LiFeF4 (space group I-4) / LAK / magnetic moment 0.83 Bohr magnetons per atom
NbNiCo4 (space group F-43m) / r²SCAN / magnetic moment 1.04 Bohr magnetons per atom
SbCrO3 (space group R3c) / GGA-PBEsol / magnetic moment 0.00 Bohr magnetons per atom
Ti3ZnAl3Si2 (space group P-62m), using the Sc3ZnAl3Si2 cell parameters / r²SCAN / magnetic moment 0.14 Bohr magnetons per atom
K2NiBr5 (space group I4mm) / HSE / magnetic moment 0.12 Bohr magnetons per atom
Y2Ti3MnAl4C2 (space group Fmmm) / r2SCAN+rVV10 (remark: not the ground state) / magnetic moment 0.21 Bohr magnetons per atom
Ti2CuPd5 (space group I4/mmm) / PBEsol+SOC / magnetic moment 0.14 Bohr magnetons per atom
Co2PdPt5 (space group I4/mmm), +1.2% [001] uniaxial strain / MS0 / magnetic moment 0.79 Bohr magnetons per atom
CdV2Te4 (space group C2/m) / LDA / magnetic moment 0.57 Bohr magnetons per atom
LaMnCoGe2 (space group I-4m2) / r2SCAN+rVV10 / magnetic moment 1.01 Bohr magnetons per atom
CrMn2Ru (space group Fm-3m) / WC (remark: doubtful) / magnetic moment 1.03 Bohr magnetons per atom
Co2Pt2Al (space group C2/m) / vdW-DF-C09 / magnetic moment 0.63 Bohr magnetons per atom